{"compound": "the gas-phase dissociative electron attachment e⁻ + TeOCl → TeCl + O⁻", "method": "r²SCAN-D4//ωB97X-D3(BJ)", "remark": "not checked against measurements", "minimum energy thermochemically required for the reaction at 0 K [eV]": 2.37}
{"compound": "low-density amorphous InGaZnO4 (4.75 g/cm³)", "system": "O atom (bonded to 2 Ga and 1 Zn; 3.56 Å from the defect) at an O vacancy holding one H (charge -1; as H on metal; the missing O was bonded to 2 In, 1 Ga and 1 Zn; nearest metals Ga at 1.7 Å, Zn at 2.6 Å, In at 2.6 Å, In at 3.0 Å and Zn at 3.4 Å)", "method": "r²SCAN", "remark": "such values missed their lab check; a learned potential made the glass; it may ionize in a larger cell; metals trap two of the electrons, and in HSE06 such forms are almost never as stable as charge +1; includes a lasting rearrangement of the glass", "¹⁷O NMR quadrupolar coupling parameter C_Q [MHz]": 4.76, "EFG tensor asymmetry": 0.77}
{"compound": "gas-phase reaction Ru(CH2CHCH2)2(cod) → Ru(CH2CHCH2)(cod) + CH2CHCH2", "system": "cod: 1,5-cyclooctadiene", "method": "CCSD(T)//PBE0-D3(BJ)", "remark": "not checked against measurements; the program warned about an electronic state", "reaction enthalpy at 298 K [kJ mol⁻¹]": 276.0}
{"compound": "wurtzite CdS", "space_group": "P63mc", "system": "Na on Cd's site", "method": "DD-RSH-CAM", "remark": "this method missed its lab check", "(+1/-1) CTL above the VBM [eV]": 0.66, "(+1/-1) CTL below the CBM [eV]": 2.15}
{"compound": "wurtzite Al0.67Sc0.33N(0001) film sandwiched between Nb-terminated NbN(111) electrodes under short-circuit conditions", "system": "monodomain film with 8 cation planes and abrupt contacts, minority cation ordered in zigzag chains, mismatch taken up by straining the rocksalt NbN, contact at the head end of P", "method": "r²SCAN+rVV10", "remark": "not checked against measurements; the electrode is strained by up to 5.0%", "areal number density of film N to electrode Nb contacts [per nm²]": 7.2, "shortest N(film)–Nb(electrode) distance [angstrom]": 2.48, "average N–Nb contact length (N in the film, Nb in the electrode) [angstrom]": 2.54, "areal number density of film Al to electrode Nb contacts [per nm²]": 21.7, "shortest Al(film)–Nb(electrode) distance [angstrom]": 2.79, "average Al–Nb contact length (Al in the film, Nb in the electrode) [angstrom]": 2.88}
{"compound": "Zr-doped wurtzite Zn0.67Mg0.33O with Zr on 4.17% of cation sites and charge-compensating vacancies on 4.17% of cation sites", "system": "0 GPa, Zn28Mg16Zr2O48 quasirandom supercell, single configuration, one polar domain", "method": "r²SCAN+rVV10", "remark": "this method missed its lab check", "piezoelectric strain coefficient d33 [pm/V]": 40.6, "piezoelectric strain coefficient d31 [pm/V]": -15.1, "piezoelectric strain coefficient d15 [pm/V]": -8.4, "d33,f piezo coefficient of a clamped thin film (c-axis direction) [pm/V]": 15.25}
{"compound": "a-HfO2-coated a-SiO2", "system": "O atom (bonded to 1 Si at 1.61 Å and 1 Hf at 1.94 Å with an angle of 135°; 2.8 Å from the defect's centre; 0.4 Å into the amorphous SiO2 from the interface) at an O vacancy (charge 0; 0.3 Å into the amorphous HfO2 from the interface) in a stack", "method": "r²SCAN ΔSCF on HSE06 geometries", "remark": "atoms' shifts narrowly missed their lab check; one small model of the interface; includes this model's interface dipole", "O 1s core-level shift with respect to the mean binding energy in the interior of a-HfO2 without the defect [eV]": 0.09}
{"compound": "amorphous In-Ga mixed oxide with a molar In-to-Ga ratio of 3:1", "system": "In atom (bonded to 6 O; 3.04 Å from the defect) at an O vacancy holding two H (charge +2; as one H on metal and a hydroxyl; the missing O was bonded to 1 In and 2 Ga; nearest metals Ga at 1.7 Å, Ga at 2.2 Å, In at 2.4 Å, In at 3.2 Å and Ga at 3.4 Å)", "method": "r²SCAN", "remark": "such values missed their lab check, which had only other elements; a learned potential made the glass; includes a lasting rearrangement of the glass", "¹¹⁵In C_Q [MHz]": -209, "EFG tensor asymmetry": 0.75}
{"compound": "gaseous Mo(O2CH)", "system": "name: (formato)molybdenum", "method": "binary-encounter-Bethe (BEB) theory on Hartree-Fock orbitals with an ωB97M-V threshold", "remark": "not checked against measurements; Hartree-Fock's electronic state may differ from DFT's", "peak electron-impact TICS [Å²]": 9.75, "electron energy E_max at peak ionization cross section [eV]": 82}
{"compound": "rutile TiO2 with 2 Al for Ti and 1 O vacancy in 8 formula units", "system": "lowest arrangement found, (100) film at -2% biaxial strain, space group P1, the ideal rutile cell's axes", "method": "GGA-PBEsol", "remark": "not checked against measurements", "a [angstrom]": 4.657, "lattice parameter b [angstrom]": 4.458, "lattice parameter c [angstrom]": 2.889, "volume per formula unit [Å³]": 29.97, "maximum deviation of the cell angles from 90° [°]": 1.8}
{"compound": "amorphous HfO2 surface with an OH density of 6.7 nm⁻²", "system": "reaction O-[C3H9Si]* + Hf(MeCp)2Me2 → O-Hf(MeCp)2Me* + [C3H9Si]Me (Hf(MeCp)2Me2 = dimethylbis(methylcyclopentadienyl)hafnium) at a full inhibitor layer of (dimethylamino)trimethylsilane (bound by SiMe3(NMe2) + H* → SiC3H9* + C2H7N; 2.5 per nm²), less one molecule per cell,, 1.19 nm² surface unit cell, gas-phase pressure of 10 Pa", "method": "transition-state theory on ωB97M-V//r²SCAN+rVV10", "remark": "not checked against measurements; a higher saddle may lie on the way; an unconfirmed saddle; one patch of a glass that a learned potential made; with estimated vibrations", "decadic logarithm of the rate coefficient in s⁻¹ for reaction out of the adsorbed state at 250 °C": -20.8}
{"compound": "gaseous Y(NH2)2", "system": "name: diamidoyttrium", "method": "ωB97X-D3(BJ)", "Hirshfeld partial charge on yttrium [e]": 0.56, "Hirshfeld q(NH2) per ligand [e]": -0.28, "Hirshfeld atomic spin population of yttrium": 0.96, "integrated Hirshfeld spin density on each amido ligand": 0.02}
{"compound": "an O vacancy holding one H in amorphous In-Ga oxide (In:Ga = 2:1)", "system": "charge -1, with H bonded to Ga at 1.53 Å, In at 2.38 Å, and 2.40 Å from the nearest O", "method": "r²SCAN", "remark": "a learned potential made the glass; this method's wavenumbers just missed their lab check", "harmonic ν_max of H [cm^-1]": 2069, "q_Bader(H) [e]": -0.44}
{"compound": "monoclinic (P21/c) Hf0.5Zr0.5O2 where Al and Ge occupy 6.25% and 3.12% of the cation sites and compensating vacancies occupy 1.56% of the O sites", "system": "zero stress, one Zr15Hf14Al2GeO63 special quasirandom structure (SQS)", "method": "r²SCAN+rVV10", "effective coordination number (ECN) of Al": 5.1, "mean bond length at Al sites [angstrom]": 1.911, "effective coordination number (ECN) of Hf": 6.6, "mean bond length at Hf sites [angstrom]": 2.120, "effective coordination number (ECN) of Zr": 6.4, "mean bond length at Zr sites [angstrom]": 2.124}
{"compound": "BN", "space_group": "F-43m", "system": "As on B's site, neutral", "method": "HSE06 (partly with r²SCAN force constants) + T-matrix and Boltzmann transport", "remark": "the same calculation in r2SCAN missed its lab check; from a small supercell, whose images affect the defect strongly", "κ_ph (T = 300 K, n_def = 1 × 10¹⁷ cm⁻³) [W m-1 K-1]": 898, "lattice thermal conductivity at 300 K for a defect concentration of 1 × 10¹⁸ cm⁻³ [W m-1 K-1]": 851, "phonon thermal conductivity at 300 K and a defect density of 1 × 10¹⁹ cm⁻³ [W m-1 K-1]": 636, "lattice heat conductivity for 1 × 10²⁰ defects per cubic centimetre at 300 K [W m-1 K-1]": 281, "lattice thermal conductivity at 300 K for a defect concentration of 1 × 10²¹ cm⁻³ [W m-1 K-1]": 87.7}
{"compound": "amorphous Al2O3 on amorphous Si3N4", "system": "O atom (bonded to 1 Si at 1.66 Å and 1 Al at 1.82 Å with an angle of 129°; 1.1 Å into the amorphous Si3N4 from the interface) in a stack", "method": "HSE", "remark": "one small model of the interface", "ground-state O partial charge from intrinsic atomic orbitals [e]": -0.93}
{"compound": "bare TiN(100)", "system": "MoO2Cl2 adsorbed on a full inhibitor layer of 1-hexyne (bound by BuCCH → C6H9* + ½ H2; 5.6 per nm²), less one molecule per cell,, 1.78 nm² cell, gas at 10 Pa", "method": "transition-state theory on optB88-vdW//r²SCAN+rVV10", "remark": "not checked against measurements; it binds more strongly between the inhibitors; with estimated vibrations", "base-10 logarithm of the equilibrium fractional coverage of the intact adsorbate at 400 °C, without reactions": -7.5}
{"compound": "hexagonal GaN (P63mc) with S substituting for 2.78% of the N atoms (1.2×10²¹ cm⁻³)", "system": "neutral dopants in a periodic supercell, undoped r2SCAN lattice parameters, without SOC", "method": "TASK on r²SCAN geometries", "remark": "not checked against measurements", "impurity potential seen by electrons 1.21 eV from E_C at a crystal momentum transfer of 0.61 Å⁻¹ (rms matrix element × V_cell) [eV Å³]": 47}
{"compound": "amorphous Ta2O5 surface with an OH density of 4.7 nm⁻²", "system": "reaction OH* + aniline → NHPh* + H2O, supercell area of 1.27 nm²", "method": "HSE06-D3(BJ)//r²SCAN+rVV10", "remark": "r2SCAN+rVV10 missed its lab check on barriers; one patch of a glass that a learned potential made; the slab has a lower form", "activation energy from the adsorbed state [eV]": 1.45, "TS energy relative to separated reactants [eV]": -0.17}
{"compound": "Ti3AlN", "space_group": "Pm-3m", "system": "r2SCAN structure", "method": "HSE06 + Boltzmann transport with a constant relaxation time", "remark": "the same calculation in r2SCAN missed its lab check on Hall coefficients for a constant mean free path; the lattice has imaginary phonons at 295 K in one or more functionals", "low-field Hall coefficient R_0 at T = 295 K [×10⁻¹⁰ m³/C]": 3.22}
{"compound": "R-type WS2 homobilayer with AbA AbA stacking", "system": "under a normal load of 8 GPa, stacking sequence read from the bottom, uppercase = anion", "method": "HSE06-D3(BJ) on r²SCAN+rVV10 geometries", "remark": "not checked against measurements; sensitive to the layer spacing, which this method didn't relax", "energy (enthalpy) difference with respect to the AbA BcB configuration [meV per unit cell]": 377.62}
{"compound": "fivefold-coordinated site on the α-AlF3 (01-12) surface", "system": "reaction AlH2* + F* + H2(g) → AlH3* + HF(g) at a top Al atom (originally bonded to 5 F), cell area 1.92 nm²", "method": "rev-vdW-DF2//r²SCAN+rVV10", "remark": "not checked against measurements", "reaction energy of ligand uptake [eV]": 2.17}
{"compound": "O vacancy with added 2 H near the interface of orthorhombic Hf0.5Zr0.5O2(100) on amorphous SiO2", "system": "orthorhombic Hf0.5Zr0.5O2 side, distance to interface 1 = 0.7 Å", "method": "HISS", "remark": "one site in one model; not checked against measurements", "total energy gain from adding 2 free H atoms, charge state +2 throughout [eV]": 5.29, "total energy gain from adding 2 free H atoms, charge state +1 throughout [eV]": 4.75, "total energy gain from adding 2 free H atoms, charge state 0 throughout [eV]": 5.96, "binding energy (positive if bound) relative to 2 free H atoms (Fermi level at the CBM of orthorhombic Hf0.5Zr0.5O2) [eV]": 5.96}
{"compound": "HN(CH3)2 adsorbed on IrAl(110) exposing both Al and Ir atoms", "method": "rev-vdW-DF2", "remark": "this method missed its lab check", "E_ads (negative if bound) [eV]": -1.19, "energy of formation from CH4(g), NH3(g) and H2(g) [eV]": 0.70}
{"compound": "alpha-quartz SiO2", "space_group": "P3221", "system": "interstitial Li, net spin 1 μB at charge 0 and 0 μB at charge -1", "method": "HSE", "remark": "one charge is never the lowest (negative U); one vibration describes it poorly; such barriers missed their lab check, and real ones can be far lower", "classical e⁻ capture barrier (CCD curve crossing, q_initial = 0) [eV]": 0.40, "Marcus activation energy for electron capture by the defect in charge state 0 [eV]": 0.04, "activation barrier for capture of a hole at charge -1, Marcus model [eV]": 1.46}
{"compound": "HfC", "space_group": "No. 225", "system": "1/2[1-10](110) slip", "method": "LDA on r²SCAN geometries", "remark": "not checked against measurements", "γ_us (normal relaxation only) [mJ/m²]": 2606}
{"compound": "gaseous AsH(iPr)⁺", "system": "singlet, rearranged, cation of: hydrido(isopropyl)arsenic", "method": "ωB97X-D3(BJ)", "Hirshfeld partial charge on arsenic [e]": 0.52}
{"compound": "third intermediate in the aqueous cleavage of the Si-O bond of Si(OH)2(O⁻)-OSiH3 (a cluster model of SiO2 in an alkali) by water (helped by H3PO4)", "system": "3 further explicit waters, etchant at 1 mol/L, associative path; at this point: adduct", "method": "ωB97M-V/SMD//B3LYP-D4", "Wiberg bond index (WBI) for the Si-O bond to the departing group": 0.35, "IAO charge on the central Si atom [e]": 1.87, "charge of the departing O atom in the intrinsic atomic orbital basis [e]": -0.85}
{"compound": "amorphous In-Ga mixed oxide with a molar In-to-Ga ratio of 1:5", "system": "O atom (bonded to 2 In and 2 Ga; 3.63 Å from the defect) at an O vacancy holding one H (charge +1; as H on metal; the missing O was bonded to 1 In and 3 Ga; nearest metals Ga at 2.0 Å, In at 2.3 Å, Ga at 2.4 Å, Ga at 2.9 Å and In at 3.6 Å)", "method": "LAK on r²SCAN geometries", "remark": "such values missed their lab check; a learned potential made the glass", "¹⁷O NMR quadrupolar coupling parameter C_Q [MHz]": 3.46}
{"compound": "ScNiAl2", "space_group": "No. 63", "method": "r²SCAN", "remark": "not checked against measurements", "fraction of the Fermi surface area on open sheets [%]": 79, "closed hole pockets, proportion of FS area [%]": 21}
{"compound": "O in place of one Ru atom 2.3 Å below the stepped Ru(10-15) surface", "system": "O relaxes off the site", "method": "rev-vdW-DF2", "remark": "metastable, as the impurity lies over 1 eV lower away from the site", "signed vertical distance of O above the clean slab's top atoms [angstrom]": -3.24, "O off-centering distance [angstrom]": 1.00, "O–Ru nearest-neighbour distance [angstrom]": 1.98, "Bader charge of the oxygen atom [e]": -0.83, "maximum atomic displacement d_max in the host [angstrom]": 0.17}
{"compound": "dissociative electron capture by gaseous GeH3I to give GeH2I + H⁻", "method": "ωB97M-V//ωB97X-D3(BJ)", "remark": "not checked against measurements", "minimum energy thermochemically required for the reaction at 0 K [eV]": 2.64}